DFT results

## CaGa$_2$S$_4$ [I4/m, tetragonal]
TASK results
remark: doubtful
hole eff. mass (directional harmonic avg.): 0.920 m₀

## MgB$_2$GeO$_6$ [R$\bar{3}$, rhombohedral]
TM results
hole eff. mass (directional harmonic avg.): 1.399 m₀

## Pb4SSe3 [Cmmm]
M06-SX results
remark: doubtful
hole eff. mass (directional harmonic avg.): 0.148 m₀

## tetragonal β-Bi$_2$O$_3$, biaxially strained by +0.5% in the (001) plane
PBEsol results
remark: doubtful
hole eff. mass (directional harmonic avg.): 2.482 m₀

## HfZrSi$_4$C$_6$ [Cm, monoclinic], +2% biaxial strain parallel to (001), zero out-of-plane strain
r2SCAN results
hole eff. mass (directional harmonic avg.): 0.894 m₀
avg. in-plane stress (+ = tension): 8.541 GPa

## Ga$_2$O$_2$ClBr [Pmm2, orthorhombic]
r²SCAN+D3(BJ) results
remark: doubtful
hole eff. mass (directional harmonic avg.): 1.307 m₀

## Cu$_2$GeS$_2$Te [Imm2, orthorhombic]
r2SCAN results
hole eff. mass (directional harmonic avg.): 0.239 m₀
G$_{Hill}$: 32.48 GPa
modulus of elasticity (Hill average): 84.49 GPa
VRH Poisson's ratio: 0.301
longitudinal wave velocity of the polycrystalline aggregate: 4.683 km/s

## CaYPTe [R3m, rhombohedral]
PBEsol results
remark: doubtful: the gap is so narrow that the bands may be inverted
hole eff. mass (directional harmonic avg.): 0.242 m₀

## Cs3K3H4F2 [C2]
PBEsol results
remark: doubtful
hole eff. mass (directional harmonic avg.): 1.262 m₀

## BaZrN2 [P4/nmm], +3% uniaxial strain along [001]
PBEsol results
hole eff. mass (directional harmonic avg.): 0.465 m₀
energy relative to the unstrained structure: 4.226 meV/atom
stress along the uniaxial loading direction (positive for tension): 2.535 GPa

## Ti$_2$GeSiO$_8$ [I$\bar{4}$, tetragonal], at the lattice parameters of Zr$_2$GeSiO$_8$
PBEsol results
remark: doubtful
hole eff. mass (directional harmonic avg.): 1.771 m₀

## Pb5STe4 [Imm2]
PBEsol results
remark: doubtful
hole eff. mass (directional harmonic avg.): 0.124 m₀

## Y4Hf3Si3O18 [Cm], on the lattice of Y4Hf3Ti3O18
PBEsol results
remark: doubtful
hole eff. mass (directional harmonic avg.): 2.095 m₀

## CF$_3$I [Cmce, orthorhombic], pressurized to 0.5 GPa
LDA results
hole eff. mass (directional harmonic avg.): 1.591 m₀

## C$_{17}$H$_{15}$NO$_4$ [P1, triclinic], biaxially strained by -1% in the (001) plane
rVV10 results
remark: doubtful
hole eff. mass (directional harmonic avg.): 5.911 m₀

## C$_{26}$H$_{26}$F$_2$N$_2$S$_3$ [P$\bar{1}$, triclinic]
r²SCAN+D3(BJ) results
remark: doubtful
hole eff. mass (directional harmonic avg.): 2.783 m₀

## Cu$_2$ZnCdGa$_2$S$_6$ [P1, triclinic], biaxially strained by +2.4% in the (001) plane
r²SCAN+D3(BJ) results
hole eff. mass (directional harmonic avg.): 0.498 m₀
energy relative to the unstrained structure: 10.76 meV/atom
avg. in-plane stress (+ = tension): 3.581 GPa

## K$_2$PdTe$_2$ [Cmc2$_1$, orthorhombic]
PBEsol results
remark: doubtful: two programs disagree under PBEsol
hole eff. mass (directional harmonic avg.): 1.435 m₀

## Ga7AlN8 [Cm], at 8 GPa
PBEsol results
hole eff. mass (directional harmonic avg.): 0.557 m₀

## zinc-blende BeS [F-43m], +0.75% biaxial strain in the (111) plane
mBJ results
hole eff. mass (directional harmonic avg.): 0.580 m₀

## MgZn$_2$WN$_4$ [I$\bar{4}$2m, tetragonal]
r2SCAN results
remark: doubtful
hole eff. mass (directional harmonic avg.): 0.877 m₀

## C6H22Br4N2Sn [P-1]
r²SCAN+D3(BJ) results
hole eff. mass (directional harmonic avg.): 2.924 m₀

## C13H10N4O5 [C2], at 1.5 GPa
rVV10 results
remark: doubtful
hole eff. mass (directional harmonic avg.): 2.638 m₀

## LuScTa$_2$N$_4$O$_2$ [Fmm2, orthorhombic]
mBEEF results
hole eff. mass (directional harmonic avg.): 0.407 m₀
median energy of optical transitions: 4.886 eV